Calculated properties

1. perovskite SrHfO₃ supercell of 8 formula units with 1 Sr replaced by La and another 1 by Li, lowest arrangement found, stress-free, space group Pm, pseudocubic axes a ≤ b ≤ c: r2SCAN+rVV10 (remark: not checked against measurements; includes local shifts around the defects) mean polar displacement of Hf along a 0.025 Å, mean polar displacement of Hf along b 0.040 Å, mean polar displacement of Hf along c 0.000 Å, ionic polarization from formal charges 10.7 μC/cm²